With DD-PBE0, we obtain for the chlorine-on-oxygen substitutional defect in InGaZnO₄ (amorphous) (four-coordinate oxygen site, bonds of 2.06, 2.21 and 2.24 Å to In and 2.16 Å to Zn before the defect is introduced) (remark: a learned potential made the glass; not checked against measurements; one site in one model; includes a lasting rearrangement of the glass) a V_O filling energy per ½Cl₂ (charge 0 vacant, +1 occupied, ε_F at the CBM, negative if energy is released) of -0.97 eV and a V_O filling energy per ½Cl₂ (charge +2 vacant, +1 occupied, ε_F at the CBM, negative if energy is released) of -2.81 eV.